Simulation summary

- Ba4TiIr3O12 in R-3m, Mössbauer hyperfine parameters of 193Ir: r2SCAN average isomer shift relative to Ir metal -0.93 mm/s
- VFe2Zn in P4/mmm: r2SCAN enthalpy of formation 0.01 eV atom⁻¹
- C10H6OS2 in P2_12_12_1: r²SCAN+rVV10 shifted to the HSE06 gap photon energy hν at the 1 per micron onset of direct absorption 3.23 eV, calculated E_onset − Eg 0.00 eV, photon energy hν at the 10 per micron onset of direct absorption 3.23 eV, α_direct at λ = 589 nm 0.00 per μm, ideal solar cell efficiency η (thickness L = 0.5 μm, direct absorption) 2.5 %
- Ag2Ga13 in R-3m: r2SCAN worst-axis resistivity scaling figure of merit ρ0 × λ 23.2 ×10⁻¹⁶ Ω m²
- Hf4Co2AsP in Pm: r2SCAN unscreened plasma frequency 3.43 eV, Fermi velocity vF (rms) 3.61 ×10⁵ m/s, resistivity–mean free path product (ρλ) 16.2 ×10⁻¹⁶ Ω m², smallest intraband plasma frequency 2.65 eV, plasma frequency along the direction where it is highest 3.86 eV, ρλ along the most favorable axis 13.5 ×10⁻¹⁶ Ω m²
- HfNi12Ga3 in P4/mmm: r2SCAN bulk modulus 202 GPa
- HfZr4Zn5 in P4/mmm: r2SCAN enthalpy of formation -0.31 eV atom⁻¹
- Sr3Rh2Pd2Sb4 in P-3m1: HSE06 calculated Eg 0.00 eV
- KNiPdBr6 in C2: HSE06 calculated Eg 1.35 eV
- V3Ni6Al in P2_1/m: r2SCAN enthalpy of formation -0.27 eV atom⁻¹
- CaScGe in P4/nmm: r2SCAN NN Sc–Ge separation 2.84 angstrom, NN Ca–Ge separation 3.12 angstrom
- Np2AsN2 in P-3m1: r2SCAN volume per atom 17.3 Å³/atom